Computed values

| Compound | Symmetry | System | Functional | Remark | Result |
|---|---|---|---|---|---|
| a-In–Ga–Zn–O with cation ratio In:Ga:Zn = 5:1:3 | - | O atom (bonded to 1 Ga and 2 Zn; 3.09 Å from the defect) at interstitial H (charge -1; as H on metal; nearest metals In at 1.8 Å, Zn at 1.9 Å, In at 2.7 Å, Zn at 2.8 Å and Zn at 3.6 Å) | r2SCAN | such values missed their lab check; a learned potential made the glass; usually not the lowest form at this charge | nuclear quadrupole coupling constant C_Q of ¹⁷O 4.94 MHz; EFG asymmetry parameter η 0.30 |
| one extra Ga atom in 7% F fluorosilicate glass (SiOF) | - | Fermi energy at midgap | PBEsol on r2SCAN geometries | not checked against measurements; the glass is a bond-switching model | preferred charge state 1 e |
| orthorhombic NiSi | Pnma, no. 62 | B bound to the Ni vacancy | RPBE on rescaled r2SCAN geometries | not checked against measurements | log₁₀ cv for 50% B trapping at 100 °C (cv in vacancies per host atom) -14.7; log₁₀ cv for 50% B trapping at 400 °C (cv in vacancies per host atom) -8.2; log₁₀ cv for 50% B trapping at 800 °C (cv in vacancies per host atom) -5.2 |
| amorphous TiO2 surface bearing 4.1 OH groups per nm² | - | reaction O-H* + HfCl4 → O-HfCl3* + HCl at a full inhibitor layer of bis(dimethylamino)dimethylsilane (bound by SiMe2(NMe2)2 + H* → SiC4H12N* + C2H7N; 2.0 per nm²), less one molecule per cell,, A = 1.46 nm², P = 10 Pa | transition-state theory on optB88-vdW//r2SCAN+rVV10 | not checked against measurements; from a constrained structure, not a true saddle; one patch of a glass that a learned potential made; with estimated vibrations | Arrhenius activation energy referenced to the adsorbed state at 250 °C 0.39 eV; log10 of the surface reaction rate constant relative to the adsorbed state, k in s⁻¹, T = 250 °C 9.4; decadic logarithm of the reaction probability per incident molecule at 250 °C 0.0 |
| orthorhombic Ta3N5 | - | H substitutional on N, 8f Wyckoff site, 3 Ta neighbours, mean distance 2.01 Å | r2SCAN | - | d_min(H–Ta), q = +2 2.07 angstrom; hydrogen displacement from the lattice site in the +2 charge state 0.11 angstrom |
| low-density a-InGaZnO4 (ρ = 5.24 g/cm³) | - | Zn atom (bonded to 4 O at 1.91 to 2.08 Å), undefected host, quenched structure no. 4 | HSE06 on r2SCAN geometries | such values missed their lab check; a learned potential made the glass | ⁶⁷Zn C_Q -8.6 MHz |
| OH-terminated SiO2(101) (α-cristobalite, single silanols, 4.9 OH nm⁻²) | - | etch step (*O)HfF3 + HF(g) + H2O(g) → *OH + HfF4(g) + H2O(g) (HF breaking the last Hf-O back bond, with H2O as the proton's relay; once the site has reacted with 2 HF; Hf in place of the reacting Si atom; the site also has a dative bond to *OH), 1.63 nm² surface cell | RPBE//r2SCAN+rVV10 | r2SCAN+rVV10 missed its lab check on barriers; a barrierless path may exist; a higher saddle may lie on the way; the reference surface relaxed to a lower form; the saddle covers only a later part of the step | activation energy relative to the start of the reaction path 0.83 eV; transition-state energy relative to the separated reactants 0.38 eV; max(E_later − E_earlier) over all pairs of states on the reaction pathway, desorption included 1.07 eV |
| clean (111) surface of copper | - | RuO4 adsorbed on a full inhibitor layer of pyridine (bound by pyridine → C5H4N* + ½ H2; 4.7 per nm²), less one molecule per cell,, 1.48 nm² supercell | transition-state theory on rev-vdW-DF2//r2SCAN+rVV10 | not checked against measurements; with estimated vibrations | Arrhenius parameter Ea of molecular desorption at 250 °C 2.66 eV; common logarithm of k_des in s⁻¹ for the molecularly adsorbed species leaving intact at 150 °C -14.7; common logarithm of k_des in s⁻¹ for the molecularly adsorbed species leaving intact at 250 °C -8.6; common logarithm of k_des in s⁻¹ for the molecularly adsorbed species leaving intact at 350 °C -4.5 |
| an intermediate of the gas-phase ligand exchange Ir(MeCp)(chd) + AlH3 → IrH(chd) + AlH2(MeCp) | - | singlet, with both the old and the new bonds; chd: 1,3-cyclohexadiene | ωB97X-D3(BJ) | - | r_Ir–C (bond cleaved in the reaction) 2.29 angstrom; MBO(Ir–C) for the bond broken during the reaction 0.89; r_Al–H (bond cleaved in the reaction) 1.86 angstrom; MBO(Al–H) for the bond broken during the reaction 0.42; r(Ir–H) for the bond made in the reaction 1.71 angstrom; Mayer bond order (MBO) of the Ir–H bond created during the reaction 0.50 |
| solid Sn(C6H12NS2)2(C4H9)2 (C6H12NS2 has SMILES CCCCN(C)C(=S)[S-], C4H9 has SMILES [CH2-]CCC) | - | molecular crystal, space group C2/c, Z = 2 in the primitive cell | r2SCAN+rVV10//rev-vdW-DF2 | the same calculation in rev-vdW-DF2 missed its lab check on differences between like compounds; melting and decomposition are ignored | log10 vapour pressure (Pa) at 25 °C -12.1; log10 vapour pressure (Pa) at 225 °C 1.0; log10 vapour pressure (Pa) at 275 °C 2.8; log10 vapour pressure (Pa) at 325 °C 4.3; T_sub at a vapor pressure of 1 Torr 528 K |
| electron-impact dissociative attachment of BFBr gas forming BF and Br⁻ | - | - | r2SCAN-D4//ωB97X-D3(BJ) | not checked against measurements | thermochemical onset at 0 K -0.76 eV |
| HexSH adsorbed on Si0.5Ge0.5(100)-(2×1), with one H on each dimer atom | - | associative (non-dissociative) adsorption at 0.82 nm⁻² | HSE06-D3//r2SCAN+rVV10 | not checked against measurements; one random arrangement of the alloy | adsorption energy (negative if bound) -0.66 eV |
| amorphous In-Ga oxide (In:Ga = 1:5) | - | O atom (neighbours Ga at 1.93 Å (which has 4 O), Ga at 2.17 Å (6 O), In at 2.19 Å (6 O), In at 2.36 Å (6 O); 2.62 Å from the defect) at an O vacancy holding two H (charge +1; as H2; the missing O was bonded to 3 Ga; nearest metals Ga at 2.2 Å, Ga at 2.2 Å, Ga at 2.5 Å, In at 3.5 Å and Ga at 3.7 Å) | r2SCAN | not checked against measurements; a learned potential made the glass; it may ionize in a larger cell; this form is never the stable one in HSE06 | one-third of the trace of the ¹⁷O hyperfine tensor -45.7 MHz; smallest-magnitude ¹⁷O A-tensor principal component -37.4 MHz; ¹⁷O hyperfine tensor eigenvalue of second-largest magnitude -37.5 MHz; ¹⁷O hyperfine principal value (largest in magnitude) -62.0 MHz |
| the gas-phase dissociative electron attachment e⁻ + Sb(NH2) → Sb⁻ + NH2 | - | - | ωB97M-V//ωB97X-D3(BJ) | not checked against measurements; a ground state's spin is unsure | thermochemical onset at 0 K 1.32 eV |
| the gas-phase dissociative electron attachment e⁻ + MeCN → CH2CN + H⁻ | - | parent molecule: acetonitrile | CCSD(T)//ωB97X-D3(BJ) | not checked against measurements | thermochemical onset at 0 K 3.37 eV |
| Zn-Si co-doped wurtzite GaN with 8.33% Zn and 8.33% Si on the cation sites | - | (0001) film, equibiaxial strain 0%, one SQS realization, cell contents Ga40Zn4Si4N48 | r2SCAN+rVV10 | - | effective coordination number (ECN) of Ga 3.9; average bond length of Ga 1.938 angstrom; effective coordination number (ECN) of Zn 4.0; average bond length of Zn 2.009 angstrom; effective coordination number (ECN) of Si 4.0; average bond length of Si 1.783 angstrom |
| hexagonal InN | P63mc, no. 186 | prismatic stacking fault (PSF) on the (11-20) plane, translation 1/2[1-101], fault repeat distance of 30 Å | r2SCAN | not checked against measurements; a shift away from the gap comes only from the repetition | calculated band gap reduction 0.022 eV; valence-band offset relative to the perfect crystal (positive when the edge is higher) 0.041 eV; conduction band offset relative to the perfect crystal (positive upward) 0.019 eV |
| Li adatom on free-standing 1L 1H-MoSe2 with a V_Mo + 3V_Se defect complex of adjacent sites, cut from the upper face | - | - | HSE06+rVV10 on r2SCAN+rVV10 geometries | the same calculation in r2SCAN+rVV10 missed its lab check | E_sheet + E_free atom − E_sheet+atom at the most stable site 2.91 eV; penetration transition-state energy vs. free atom -2.63 eV; ΔE at the most stable site, relative to an adatom on the defect-free sheet -1.28 eV; ΔETS for passing through the sheet (ref. adatom on pristine sheet) -1.00 eV |
| tetragonal (P42/nmc) Hf0.5Zr0.5O2 with W on 12.5% of the cation sites and compensating vacancies on 6.25% of the cation sites | - | stress-free, one quasi-random Zr14Hf12W4O64 cell | r2SCAN+rVV10 | this method missed its lab check; the polar phase is strongly distorted; the tetragonal cell is distorted, and is tetragonal only on average | energy difference from the polar Pca2_1 phase, E − E(Pca2_1) -3.3 meV per formula unit |
| hexagonal Re3N | P-6m2, no. 187 | r2SCAN-optimized geometry | HSE06 + Boltzmann transport with a constant relaxation time | the same calculation in r2SCAN missed its lab check on Hall coefficients for a constant mean free path | ordinary Hall coefficient R0 at 295 K in a weak field parallel to a (negative for electron-like carriers) -0.041 ×10⁻¹⁰ m³/C; weak-field ordinary Hall constant at 295 K for a c-axis field (positive if hole-like) -1.94 ×10⁻¹⁰ m³/C; directional mean of the ordinary Hall coefficient for ωcτ ≪ 1 at 295 K (RH < 0 for electrons) -0.675 ×10⁻¹⁰ m³/C |
| peroxo species hosting self-trapped holes (charge state +2) in amorphous In-Ga-Zn-O (cation composition 1:1:2) | - | localized within a few Å of a VBM O site, initial d(O–Zn) = 1.93, 1.97, 1.98, 2.04 Å | HISS | a learned potential made the glass; not checked against measurements, and a related check on crystals missed; a single hole may be bound too weakly; one site in one model | U_eff -1.18 eV |
| fluorinated monoclinic HfO2(-111), with 18.3 F per nm² | - | ligand transfer F* + AlCl(CH3)2 → Cl* + AlF(CH3)2, which hands Cl to a top Hf atom (originally bonded to 5 F and 3 O), 1.31 nm² cell | RPBE//r2SCAN+rVV10 | not checked against measurements; the starting site has a lower form; the surface is metastable, as it has a lower form | adsorption energy E_ads prior to reaction, with negative values for exothermic adsorption 0.01 eV; energy of the adsorbed product state with respect to the separated reactants 0.59 eV |
| tetragonal Ta4N5 | I4/m, no. 87 | interstitial Ag | optB86b-vdW on r2SCAN geometries | not checked against measurements | solution energy of Ag relative to bulk Ag 4.33 eV |
| single Ru impurity in carbon-doped silicon oxide (SiCOH) with 25% CH2 bridging | - | charge 0 e, most stable site in each amorphous cell, cell-averaged | HSE06 on r2SCAN geometries | not checked against measurements; the glass is a bond-switching model | solution energy relative to a free Ru atom -1.32 eV |